Computed values

As1 Ti1(10-11) in P63/mmc, outermost layer As, subsurface Ti and As and, on the other side, outermost layer Ti, subsurface As by DFT-r2SCAN => mean surface energy 1.31 J/m², mean tensile surface stress averaged over directions 0.7 N/m
La7GdO12 in I212121, (101) surface, ending in La3GdO6 over O and, on the other side, ending in O over La3O3 by DFT-r2SCAN => mean surface energy 0.94 J/m², filled surface states above valence top 0.27 eV, empty surface states below conduction bottom 0.43 eV, mean tensile surface stress averaged over directions 0.2 N/m
B4 Mo1 Nb1 Ta2(100) in Amm2, outermost layer TaB, subsurface MoB and, on the other side, outermost layer NbB, subsurface TaB by DFT-r2SCAN => mean surface energy 3.48 J/m², mean tensile surface stress averaged over directions 3.7 N/m
Rh1 Sb2 Y6(0001) in P-62m, outermost layer Y3Rh, subsurface Y3Sb2 and, on the other side, outermost layer Y3Sb2, subsurface Y3Rh by r2SCAN+rVV10 => mean surface energy 1.29 J/m², mean tensile surface stress averaged over directions 1.2 N/m